[HSE06//r²SCAN+rVV10] rearranged form of bare β-Si3N4(0001), after replacing 1.3 N per nm² by 3 F each, reaction N(surface) + 3 HF(g) → 3 F(surface) + NH3(g), 1.50 nm² cell (remark: not checked against measurements; a rebuilt layer, which a real surface needn't reach; its edge-sharing tetrahedra may be unusually reactive): mean reaction energy (from zero up to this coverage) = -8.61 eV, mean reaction energy (from 0.7 per nm² up to this coverage) = -9.25 eV
[HSE06//r²SCAN+rVV10] hydroxylated α-Al2O3(0001) with 15.3 × 10¹⁴ bridging OH cm⁻², after replacing 0.7 × 10¹⁴ OH cm⁻² by F, reaction OH(surface) + HF(g) → F(surface) + H2O(g), 1.37 nm² surface cell (remark: not checked against measurements): mean reaction energy (from zero up to this coverage) = -0.76 eV
[rev-vdW-DF2//r²SCAN+rVV10] reconstructed fluorinated rutile TiO2(110) surface bearing both bridging and terminal F, with 7.0 HF adsorbed per nm², reaction HF(g) → HF(surface, split or whole), 1.15 nm² surface cell (remark: not checked against measurements; a rebuilt layer, which a real surface needn't reach; sensitive to the slab's thickness): mean reaction energy (from zero up to this coverage) = -0.82 eV, mean reaction energy (from 5.2 per nm² up to this coverage) = -0.68 eV
[RPBE//r²SCAN+rVV10] initially bare Pd(110), after adsorbing 7.0 Cl per nm², reaction HCl(g) → Cl(surface) + 1/2 H2(g), 0.86 nm² cell (remark: r2SCAN+rVV10 missed its lab check; its electronic state is in doubt; r2SCAN+rVV10's magnetism here may be an artefact): mean reaction energy (from zero up to this coverage) = -0.31 eV
[RPBE//r²SCAN+rVV10] initially clean Cu(100) after adsorption of 23.7 O atoms per nm², reaction H2O(g) → O(surface) + H2(g), 1.01 nm² surface cell (remark: r2SCAN+rVV10 missed its lab check; a rebuilt layer, which a real surface needn't reach; its electronic state is in doubt; r2SCAN+rVV10's magnetism here may be an artefact): mean reaction energy (from zero up to this coverage) = 1.45 eV
[RPBE//r²SCAN+rVV10] fluorinated MgO(111) with 13.1 bridging F atoms per nm², in which 3.3 O atoms per nm² are then each replaced by 2 F, reaction O(surface) + 2 HF(g) → 2 F(surface) + H2O(g), 0.92 nm² surface cell (remark: not checked against measurements; a rebuilt layer, which a real surface needn't reach): mean reaction energy (from zero up to this coverage) = -1.39 eV, mean reaction energy (from 2.2 per nm² up to this coverage) = -1.94 eV
[r²SCAN+rVV10] initially clean Rh(111) after adsorption of 4.0 H atoms per nm², reaction H(g) → H(surface), 0.75 nm² surface cell (remark: this method missed its lab check; r2SCAN+rVV10's magnetism here may be an artefact): mean reaction energy (from zero up to this coverage) = -2.96 eV
[HSE06//r²SCAN+rVV10] reconstructed hydroxylated hexagonal La2O3(0001) with OH groups after adsorption of 1.7 HF/nm², reaction HF(g) → HF(surface, split or whole), 1.20 nm² surface cell (remark: not checked against measurements; a rebuilt layer, which a real surface needn't reach): mean reaction energy (from zero up to this coverage) = -1.75 eV, mean reaction energy (from 0.8 per nm² up to this coverage) = -1.64 eV
[r²SCAN+rVV10] Cl adsorbed on clean AlN(10-10), coverage 2.2 nm⁻², reaction 1/2 Cl2(g) → Cl(surface), 0.93 nm² surface cell (remark: not checked against measurements): mean reaction energy (from zero up to this coverage) = -1.87 eV
[RPBE//r²SCAN+rVV10] F-substituted, initially bare wurtzite ZnO(10-10) (6.0 O nm⁻² removed, 2 F added per O removed), reaction O(surface) + F2(g) → 2 F(surface) + 1/2 O2(g), 1.34 nm² surface cell (remark: not checked against measurements): mean reaction energy (from zero up to this coverage) = -4.52 eV
[(RPA+rSE)@PBEsol//r²SCAN+rVV10] HCl-adsorbed bixbyite In2O3(111) (6.8 HCl/nm², initially bare), reaction HCl(g) → HCl(surface, split or whole), 1.78 nm² surface cell (remark: not checked against measurements; a rebuilt layer, which a real surface needn't reach): mean reaction energy (from zero up to this coverage) = -1.40 eV
[RPBE//r²SCAN+rVV10] Ir(111), with a quarter layer of O in fcc hollows (2×2), after adsorbing 3.9 Cl per nm², reaction 1/2 Cl2(g) → Cl(surface), 1.02 nm² cell (remark: r2SCAN+rVV10 missed its lab check): mean reaction energy (from zero up to this coverage) = -1.03 eV
[RPBE//r²SCAN+rVV10] initially clean Ag(111) after adsorption of 13.9 Cl atoms per nm², reaction 1/2 Cl2(g) → Cl(surface), 0.86 nm² surface cell (remark: r2SCAN+rVV10 missed its lab check; a rebuilt layer, which a real surface needn't reach): mean reaction energy (from zero up to this coverage) = -0.91 eV, mean reaction energy (from 10.4 per nm² up to this coverage) = -0.84 eV
[r²SCAN+rVV10] initially bare NiSi(010), in the setting Pnma, whose b is the shortest axis, after adsorbing 21.3 H per nm², reaction 1/2 H2(g) → H(surface), 1.13 nm² cell (remark: not checked against measurements; a rebuilt layer, which a real surface needn't reach; the starting surface has a lower form): mean reaction energy (from zero up to this coverage) = -0.24 eV, mean reaction energy (from 14.2 per nm² up to this coverage) = 0.01 eV
[RPBE//r²SCAN+rVV10] O adsorbed on clean Ge(100)-p(2×2) with tilted dimers, 18.8 atoms/nm², reaction H2O(g) → O(surface) + H2(g), 1.28 nm² surface cell (remark: r2SCAN+rVV10 missed its lab check on metals; a rebuilt layer, which a real surface needn't reach): mean reaction energy (from zero up to this coverage) = 0.11 eV
[RPBE//r²SCAN+rVV10] initially clean Al(111) after adsorption of 3.6 N atoms per nm², reaction N(g) → N(surface), 0.83 nm² surface cell (remark: r2SCAN+rVV10 missed its lab check; a rebuilt layer, which a real surface needn't reach): mean reaction energy (from zero up to this coverage) = -6.09 eV
[r²SCAN+rVV10] initially bare TiN(100), after adsorbing 8.4 Cl per nm², reaction HCl(g) → Cl(surface) + 1/2 H2(g), 0.71 nm² cell (remark: not checked against measurements): mean reaction energy (from zero up to this coverage) = -1.37 eV
[rev-vdW-DF2//r²SCAN+rVV10] H-passivated Si0.5Ge0.5(100)-2×1 (1 H/dimer atom) at an added O coverage of 6.5 atoms nm⁻², reaction H2O(g) → O(surface) + H2(g), 1.23 nm² surface cell (remark: r2SCAN+rVV10 missed its lab check on metals; a rebuilt layer, which a real surface needn't reach; one random arrangement of the alloy): mean reaction energy (from zero up to this coverage) = -1.23 eV
[rev-vdW-DF2//r²SCAN+rVV10] surface of amorphous HfO2, initially clean, on which O atoms at an areal density of 2.5 nm⁻² have each been replaced with 2 Br, reaction O(surface) + 2 HBr(g) → 2 Br(surface) + H2O(g), 1.20 nm² surface cell (remark: not checked against measurements; a rebuilt layer, which a real surface needn't reach; one patch of a glass that a learned potential made): mean reaction energy (from zero up to this coverage) = -1.72 eV, mean reaction energy (from 0.8 per nm² up to this coverage) = -1.33 eV
[r²SCAN+rVV10] O adsorbed on clean NiAl(110), coverage 26.0 nm⁻², reaction O(g) → O(surface), 0.92 nm² surface cell (remark: this method missed its lab check; a rebuilt layer, which a real surface needn't reach): mean reaction energy (from zero up to this coverage) = -6.96 eV
[r²SCAN+rVV10] hydroxylated m-ZrO2(-111) (4.5 bridging OH nm⁻²) after exchange of 4.5 OH nm⁻² for F, reaction OH(surface) + 1/2 F2(g) → F(surface) + 1/2 O2(g) + 1/2 H2(g), 1.33 nm² surface cell (remark: not checked against measurements): mean reaction energy (from zero up to this coverage) = -0.82 eV
[rev-vdW-DF2//r²SCAN+rVV10] Si(100)-p(2×2) + 0.8 HCl/nm², adsorbed on the bare buckled-dimer surface, reaction HCl(g) → HCl(surface, split or whole), 1.18 nm² surface cell (remark: r2SCAN+rVV10 missed its lab check on metals): mean reaction energy (from zero up to this coverage) = -2.66 eV
[(RPA+rSE)@PBEsol//r²SCAN+rVV10] rearranged configuration of the OH-covered amorphous SiO2 surface after exchange of 4.1 OH groups per nm² for F, reaction OH(surface) + HF(g) → F(surface) + H2O(g), 1.45 nm² surface cell (remark: not checked against measurements; a rebuilt layer, which a real surface needn't reach; one patch of a glass that a learned potential made): mean reaction energy (from zero up to this coverage) = -0.35 eV
[rev-vdW-DF2//r²SCAN+rVV10] rearranged bare β-Ga2O3(010) after HCl adsorption to a coverage of 15.3 nm⁻², reaction HCl(g) → HCl(surface, split or whole), 1.37 nm² surface cell (remark: not checked against measurements; a rebuilt layer, which a real surface needn't reach): mean reaction energy (from zero up to this coverage) = -0.96 eV, mean reaction energy (from 10.2 per nm² up to this coverage) = -0.17 eV
[HSE06//r²SCAN+rVV10] rearranged configuration of the OH-covered amorphous InGaZnO4 surface after exchange of 0.9 OH groups per nm² for Cl, reaction OH(surface) + HCl(g) → Cl(surface) + H2O(g), 1.16 nm² surface cell (remark: not checked against measurements; one patch of a glass that a learned potential made): mean reaction energy (from zero up to this coverage) = -0.95 eV
[RPBE//r²SCAN+rVV10] F adsorbed on clean RuAl(110), coverage 12.0 nm⁻², reaction HF(g) → F(surface) + 1/2 H2(g), 1.00 nm² surface cell (remark: r2SCAN+rVV10 missed its lab check; a rebuilt layer, which a real surface needn't reach; r2SCAN+rVV10's magnetism here may be an artefact): mean reaction energy (from zero up to this coverage) = -1.06 eV
[RPBE//r²SCAN+rVV10] initially clean Ni(110) after adsorption of 23.6 H atoms per nm², reaction 1/2 H2(g) → H(surface), 0.68 nm² surface cell (remark: r2SCAN+rVV10 missed its lab check; its electronic state is in doubt): mean reaction energy (from zero up to this coverage) = -0.19 eV, mean reaction energy (from 17.7 per nm² up to this coverage) = -0.03 eV
[RPBE//r²SCAN+rVV10] initially clean Pt(111) after adsorption of 11.2 Cl atoms per nm², reaction HCl(g) → Cl(surface) + 1/2 H2(g), 0.80 nm² surface cell (remark: r2SCAN+rVV10 missed its lab check; a rebuilt layer, which a real surface needn't reach; r2SCAN+rVV10's magnetism here may be an artefact): mean reaction energy (from zero up to this coverage) = 0.23 eV
[r²SCAN+rVV10] initially clean Mo(110) after adsorption of 4.8 N atoms per nm², reaction 1/2 N2(g) → N(surface), 0.84 nm² surface cell (remark: this method missed its lab check): mean reaction energy (from zero up to this coverage) = -2.02 eV, mean reaction energy (from 3.6 per nm² up to this coverage) = -1.92 eV
[(RPA+rSE)@PBEsol//r²SCAN+rVV10] fluorine-modified α-MoO3(010) (1.5 O/nm² of the bare surface replaced, each by 2 F), reaction O(surface) + 2 HF(g) → 2 F(surface) + H2O(g), 1.29 nm² surface cell (remark: not checked against measurements; rSE may overbind here; the slab may be too thin): mean reaction energy (from zero up to this coverage) = -0.41 eV
[rev-vdW-DF2//r²SCAN+rVV10] F adsorbed on clean InP(110), coverage 5.4 nm⁻², reaction HF(g) → F(surface) + 1/2 H2(g), 1.47 nm² surface cell (remark: r2SCAN+rVV10 missed its lab check on metals; a rebuilt layer, which a real surface needn't reach): mean reaction energy (from zero up to this coverage) = -0.58 eV
[rev-vdW-DF2//r²SCAN+rVV10] initially bare GaN(10-10), after adsorbing 4.1 HCl per nm², reaction HCl(g) → HCl(surface, split or whole), 0.99 nm² cell (remark: not checked against measurements): mean reaction energy (from zero up to this coverage) = -2.98 eV, mean reaction energy (from 3.0 per nm² up to this coverage) = -3.07 eV